Simulation summary

Formula & System & Method & Remark & Isotropic hf interaction constant a of ⁶⁹Ga [MHz] & Ga-69 dipolar hyperfine constant A$_{dip}$ (A∥ = A$_{iso}$ + 2A_dip) [MHz] \\
\hline
alpha-GaN & Sb$_{\mathrm{Ga}}$, charge +1, spin 1/2, about C3v symmetry, nucleus: Ga with 4 N at 1.95 Å, 3.05 Å from the atom with the most spin & DD-PBE0 on HSE06 geometries & the isotropic part lacks core polarization & -6.82 & 0.38 \\